Simulation summary

compound; space group; case; theory; remark; result
β-Si3N4(0001) surface with 6.0 NH2/nm² and 6.0 NH/nm²; -; "reaction N-AlMeCl* + N2H4 → N-AlCl(NHNH2)* + CH4 (co-reactant's ligand exchange; following N-H* + AlMe2Cl → N-AlMeCl* + CH4; the grafted Al is bonded to one N and two NH2 of the surface), in-plane supercell area of 1.50 nm²"; transition-state theory on HSE06-D3(BJ)//r2SCAN+rVV10; r2SCAN+rVV10 missed its lab check on barriers; "log10 of the rate of crossing the barrier in s⁻¹ (from the gas at 1 Torr, per free site, 100 °C) -10.5; log10 of the rate of crossing the barrier in s⁻¹ (from the gas at 1 Torr, per free site, 200 °C) -8.0; log10 of the rate of crossing the barrier in s⁻¹ (from the gas at 1 Torr, per free site, 300 °C) -6.4; log10 of the rate of crossing the barrier in s⁻¹ (from the gas at 1 Torr, per free site, 400 °C) -5.2; log10 of the rate constant of crossing the barrier in s⁻¹ (from the adsorbed state, 100 °C) -6.6; log10 of the rate constant of crossing the barrier in s⁻¹ (from the adsorbed state, 200 °C) -2.8"
β-Ga2O3; C2/m; Be on Ga's site next to Mg on Ga's site, in its lowest form at each charge; HSE06 hybrid DFT; not checked against measurements; "lowest principal value of the elastic dipole (positive if it expands the crystal) (charge 0) -1.4 eV; middle principal value of the elastic dipole (positive if it expands the crystal) (charge 0) 0.3 eV; highest principal value of the elastic dipole (positive if it expands the crystal) (charge 0) 2.6 eV"
Ir at the coincidence-site-lattice interface Cu(111)/bcc Ta(110); -; solute coverage 1 atom per 0.78 nm², 14:10 coincidence cell, 10.2° rotation, Ta strained 3.1% and -2.7%; DFT (PBEsol); "the same calculation in r2SCAN missed its lab check; an idealized interface, with no sites tried inside the Ta; the conductor would break within itself first"; Rice-Wang change in the work of separation per solute atom (negative if embrittling) (solute on the Cu fracture surface) 1.33 eV
reaction Sc(cyclo[C(CH2)CHCHCHCH])(MeCp)2* → Sc(MeCp)2* + cyclo[C(CH2)CHCHCHCH]* on Sc/Si-terminated ScSi(010) (axes c < a < b); -; -; harmonic transition-state theory on RPBE//rev-vdW-DF2; -; log10 of the backward rate constant in s⁻¹ (300 °C, per site at unit coverages) 3.5
interstitial O near the interface of amorphous HfO2 on amorphous In2O3; -; 1.7 Å into the amorphous HfO2 from interface 2, bonded to 2 In + 1 O at charge +2, bonded to 2 Hf + 1 In at charge -2; TASK; "one site in one model; a metastable level in HSE06; not converged with the cell's size; its depth differs with its charge; the same calculation in HSE06 missed its lab check"; "transition level above valence band of amorphous In2O3 (+2/+1) 0.82 eV; transition level above valence band of amorphous In2O3 (+1/0) 0.57 eV"
wurtzite gallium(III) nitride; -; manganese–beryllium complex (Mn_Ga–Be_i), charge +2, Cs symmetry, local vibrational mode: the 3rd highest of 7, mostly of atoms other than the defect's Be, in a phonon gap; RPBE at r2SCAN's lattice; its lab check passed, but had no case like this; harmonic wavenumber 504 cm-1
hexagonal titanium silicocarbide (Ti3SiC2); P6_3/mmc; zirconium diffusion by exchange with a vacancy, on the Si sublattice, in a pair with one Si vacancy; PBEsol on r2SCAN geometries; "not checked against measurements; activation energies built on it missed their lab check"; "migration barrier (within the (001) plane) 1.01 eV; top of the highest hop in which the guest moves (above the lowest guest-vacancy pair) 1.01 eV"
Co(CO)3(ads) → Co(CO)2(ads) + CO(ads) on CoSi2(111) (Si termination, Co precoverage 2.7 nm⁻²); -; in-plane cell area 1.12 nm²; harmonic transition-state theory on rev-vdW-DF2; "this method missed its lab check on clean surfaces' barriers; the program warned about an electronic state"; log10 of the backward rate constant in s⁻¹ (300 °C, per site at unit coverages) 10.1
amorphous In-Zn oxide (In:Zn = 1:2); -; "In atom (bonded to 6 O; 2.69 Å from the defect) at interstitial H (charge +1; as a hydroxyl; nearest metals Zn at 2.4 Å, Zn at 2.5 Å, Zn at 2.6 Å, Zn at 2.7 Å and In at 2.7 Å)"; HSE06 on r2SCAN geometries; "such values missed their lab check, which had only other elements; a learned potential made the glass"; quadrupole coupling C_Q of ¹¹⁵In -196 MHz
N adatom on Ru(10-11); -; N at 1.5 at./nm², strongest binding site; BEEF-vdW on rescaled rev-vdW-DF2 geometries; the same calculation in rev-vdW-DF2 missed its lab check on pure metals; adsorption energy (N taken from gaseous NH3 minus 3/2 H2, negative if exothermic) -0.06 eV
thermal Rh ALD on Rh(211) (Rh(acac)3 + O2); -; doses: 10 Pa for 2 s then 100 Pa for 10 s, with 5 s purges, acac: acetylacetonate; a mean-field microkinetic model on optB88-vdW//rev-vdW-DF2 (worse than guessing on published processes); "this model missed its lab check; every site acts as a step edge in the model; the model has no sink for the precursor's carbon, so any that stays limits growth; crowding rests on a rough rule; saturation is unsure, as dense layers rebuild the surface"; lowest temperature of the ALD window (scanned from 50 to 400 °C) 125 °C
reaction Hf(N(CH3)2)3(NH3)* → Hf(N(CH3)2)3(NH2)* + H* on Hf/N-terminated HfN(100); -; -; r2SCAN+rVV10//rev-vdW-DF2; this method puts whole depositions too far uphill; reaction energy (each species adsorbed separately) -2.15 eV
a-In-Ga-O (cation ratio In:Ga = 3:1); -; "In atom (bonded to 6 O; 3.92 Å from the defect) at interstitial H (charge -1; as a hydroxyl; nearest metals Ga at 2.3 Å, Ga at 2.4 Å, In at 2.8 Å, In at 3.0 Å and In at 3.1 Å)"; r2SCAN meta-GGA; "such values missed their lab check, which had only other elements; a learned potential made the glass; it may ionize in a larger cell; metals trap two of the electrons, and in HSE06 such forms are almost never as stable as charge +1"; "quadrupole coupling C_Q of ¹¹⁵In -228 MHz; field-gradient asymmetry η 0.30"
monoclinic zirconium dioxide; P2_1/c; magnesium–titanium complex (Mg_Zr–Ti_Zr), minimum-energy configuration at every charge state; HSE06 hybrid DFT; "the pair may not be bound; the supercell may bias an open shell's anisotropy; not checked against measurements"; "slope of the formation energy with tensile biaxial strain in the (001) plane (charge -3, Fermi level at the valence band top) -89 meV/%; slope of the formation energy with tensile strain under uniaxial stress along [100] (charge -3, Fermi level at the valence band top) -106 meV/%"
HCl(aq) + Al(OH)2(NHAlF2(H2O))(H2O)(aq) → Al(OH)2(NH2)(H2O)(aq) + AlF2Cl(H2O)(aq); -; 1 M undissociated species in pure water, implicit solvent only; ωB97M-V/C-PCM//B3LYP-D4; checked against only a few measurements; Gibbs energy of reaction at 25 °C -48.9 kJ/mol
AlH(CH3)2* → AlH(CH3)* + CH3* step on a mixed Al/Ni-terminated NiAl(110) slab carrying 5.3 co-adsorbed CH3 per nm² beforehand; -; in-plane cell area 0.94 nm²; harmonic transition-state theory on rev-vdW-DF2; this method missed its lab check on clean surfaces' barriers; "log10 of the forward rate constant in s⁻¹ (200 °C) 6.8; log10 of the forward rate constant in s⁻¹ (300 °C) 7.8; log10 of the forward rate constant in s⁻¹ (400 °C) 8.5; log10 of the backward rate constant in s⁻¹ (300 °C, per site at unit coverages) 10.1; log10 of the reaction probability per collision from the gas (300 °C, if the layer doesn't block it) 0.0"
thermal AB-cycle ALD of Mo5Si3 (A = Mo(C6H6)2, B = Si2H6) on Si-terminated Mo5Si3(110); -; doses: 10 Pa for 2 s then 100 Pa for 10 s, with 5 s purges; a mean-field microkinetic model on rev-vdW-DF2 (worse than guessing on published processes); "this model missed its lab check; the model has no sink for the precursor's carbon, so any that stays limits growth; no growth of Mo5Si3, with solid SiC favoured; that may be false, as this functional puts deposition too far uphill; the lack of growth may be false, as a ligand can't leave in the model"; "net Mo growth per cycle (200 °C) 0.00 atoms/nm²; net Si growth per cycle (200 °C) 0.00 atoms/nm²"
adsorbate-free Cu(111); -; one impact of a neutral 25 eV F atom, incidence along the surface normal, lateral distance 0.71 Å to one Cu at the top and 1.90 Å to another Cu at the top, slab temperature 0 K, at peak projectile force; r2SCAN molecular dynamics; one trajectory, not a mean; "force on the projectile 73.0 eV/Å; distance from the projectile to the nearest Cu atom 1.17 Å; depth of the projectile (below the host's highest atom, negative above it) -0.81 Å; kinetic energy of the projectile 11.50 eV"
interstitial O2 in amorphous InGaZnO_x (In:Ga:Zn = 1:2:1); -; mean across sites adjacent to voids; HSE06 + transition-state theory with r2SCAN prefactors; "a learned potential made the glass; not checked against measurements; it may sooner change its charge at most sites; a lower hop is often missed; one hop doesn't show how mobile it is"; "log10 of the lowest-barrier hop's rate per second (charge 0, O2 moves to another place, at 100 °C) -13.5; log10 of the lowest-barrier hop's rate per second (charge 0, O2 moves to another place, at 250 °C) -6.1; log10 of the lowest-barrier hop's rate per second (charge 0, O2 moves to another place, at 400 °C) -2.0"
interstitially dissolved Cl in the subsurface region of Ti5Si3(0001) terminated by Si and Ti; -; Cl in its lowest-energy position at depths up to 2.15 Å, 2.1 atoms nm⁻²; rev-vdW-DF2; run without spin, though it may be magnetic; "height of Cl above the clean surface's top atoms -1.25 Å; distance from Cl to the nearest Ti 2.34 Å; Bader charge of Cl -1.09 e"
an O vacancy with added 2 H near the interface of amorphous Al2O3 on β-Ga2O3(-201); -; 3.3 Å into the β-Ga2O3 from interface 1; HSE06 hybrid DFT; "one site in one model; not checked against measurements"; "binding energy (positive if bound) relative to 2 free H atoms (charge +1 before and after) 3.57 eV; binding energy (positive if bound) relative to 2 free H atoms (charge 0 before and after) 3.90 eV; binding energy (positive if bound) relative to 2 free H atoms (Fermi level at the CBM of β-Ga2O3) 3.90 eV"
non-crystalline In–Ga–Zn oxide with [In]:[Ga]:[Zn] = 3:1:2; -; "In atom (bonded to 5 O; 3.86 Å from the defect) at an O vacancy with one H 2.0 Å away (charge -1; as H on metal; the missing O was bonded to 3 In; the metals nearest to the vacant site are In at 1.7 Å, In at 1.7 Å, In at 2.2 Å, Ga at 3.6 Å and Ga at 3.6 Å)"; LAK on r2SCAN geometries; "such values missed their lab check, which had only other elements; a learned potential made the glass; metals trap two of the electrons, and in HSE06 such forms are almost never as stable as charge +1"; quadrupole coupling C_Q of ¹¹⁵In 238 MHz
antipolar orthorhombic (Pbca) HfO2 with La on 6.25% of the cation sites and compensating vacancies on 1.56% of the O sites; -; clamped to the polar phase's (111) plane at +3% biaxial strain, in its own lowest orientation, one quasi-random Hf30La2O63 cell; DFT-LDA; not checked against measurements; energy relative to the polar Pca21 film -15.0 meV per formula unit
wurtzite aluminum nitride; -; magnesium–hydrogen complex (Mg_Al–H_i), charge -1, spin 1/2, about Cs symmetry, nucleus: N with 4 Al at 1.87 to 1.92 Å and 1 H at 2.14 Å, 2.14 Å from the atom with the most spin; r2SCAN on HSE06 geometries; this charge is never the stable one; "quadrupole coupling eQVzz/h of ¹⁴N -0.13 MHz; net spin on the atom (in its Voronoi cell) 0.051 electrons"
zinc-blende GaAs; F-43m; interstitial Co, charge +1, 2 unpaired electrons, no free-carrier scattering, 1e20 defects/cm³, 300 K, relaxation-time approximation; HSE06 (partly with r2SCAN force constants) + T-matrix and Boltzmann transport; "the same calculation in r2SCAN missed its lab check on dopants that give free carriers; the defect's scattering is probably a little low; leaves out scattering by the defect's spin or reorientation"; "phonon frequency (below which 50% of the heat is carried) 1.6 THz; phonon mean free path (below which 50% of the heat is carried) 220 nm"
Si-C bond-breaking step in the aqueous etch of Si(OH)F2-CH3 (low-k organosilicate glass cluster model) by two HF; -; extra explicit H2O: 3, etchant: 1 mol/L, preassociated, mechanism: associative; ωB97M-V/SMD//B3LYP-D4; "this method missed its lab check; the change with temperature is unreliable; B3LYP-D4 and ωB97M-V disagree, so the saddle may be misplaced"; "Gibbs energy barrier at 80 °C (largest rise from the reactants or any minimum reached first) 147.9 kJ/mol; log10 of the Eyring rate per bond in s⁻¹ (80 °C, 1 mol/L of preassociated etchant) -9.0"
protolytic elimination of HF from InF3 + PH3 to form In(PH2)F2 in the gas phase; -; -; transition-state theory with Eckart tunneling on CCSD(T)//ωB97X-D3(BJ); "the same calculation in ωB97M-V missed its lab check on rates; its basis overbinds saddles with such heavy atoms, so the barrier is probably too low"; "log10 of the rate constant in cm³ molecule⁻¹ s⁻¹ (100 °C, high-pressure limit) -15.1; log10 of the rate constant in cm³ molecule⁻¹ s⁻¹ (200 °C, high-pressure limit) -14.7; log10 of the rate constant in cm³ molecule⁻¹ s⁻¹ (300 °C, high-pressure limit) -14.4; log10 of the rate constant in cm³ molecule⁻¹ s⁻¹ (400 °C, high-pressure limit) -14.2"
adsorbate-free Mo(110); -; one impact of a neutral 5 eV F atom, incidence: normal, impact parameters: 0.87 Å (first-layer Mo) and 0.84 Å (Mo, 2.1 Å deep), slab temperature: 0 K, depth origin: topmost host atom, positive downward; r2SCAN molecular dynamics; one trajectory, not a mean; "kinetic energy of the slab (at 1 fs) 0.00 eV; kinetic energy of the slab (at 8 fs) 0.01 eV; kinetic energy of the slab (at 14.5 fs) 0.03 eV; kinetic energy of the slab (at 21 fs) 0.47 eV; kinetic energy of the slab (at 23.7 fs) 1.53 eV; kinetic energy of the slab (at 32.1 fs) 2.70 eV"
amorphous Hf2Si2O5N2; -; reaction Si-O + NH3 → Si-NH2 + H-O of one molecule with one Si-O bond, lowest found in a search over such bonds; r2SCAN on r2SCAN+rVV10 geometries; "the same calculation in r2SCAN+rVV10 missed its lab check on reaction energies; a learned potential made the glass; the search is unsure in glasses with a metal"; reaction energy (from the free gas and the empty glass, negative if favourable) 0.10 eV
rutile stannic oxide; P4_2/mnm; tantalum–zinc complex (Ta_Sn–Zn_Sn), charge 0, spin 1/2, about Cs symmetry, nucleus: Sn with 6 O at 2.03 to 2.09 Å, 4.82 Å from the atom with the most spin, mean of 2 alike; DD-PBE0 on HSE06 geometries; the isotropic part lacks core polarization; "isotropic ¹¹⁹Sn hyperfine coupling a 13.0 MHz; axial ¹¹⁹Sn hyperfine coupling b (A∥ = a + 2b) -0.86 MHz"
bare Si(001)-2×1; -; "band of the bend of SiH bonded to B, C and two Si (the lower in wavenumber of 2 such; one mode per cell) at the reacting site after the step BH3(g) → BH2* + H* (at the two atoms of one dimer (bare Si and bare C)), in-plane cell area of 2.4 nm²"; r2SCAN+rVV10; "not checked against measurements; the product may have lower forms"; infrared intensity (per cell, field normal to the surface) 0.0 km/mol
(3 1 0) APB (R = 1/2[1 -1 1]) in CsCl-type OsAl; -; -; r2SCAN meta-GGA; -; radius of the largest interstitial hole, to the nearest nucleus 1.77 Å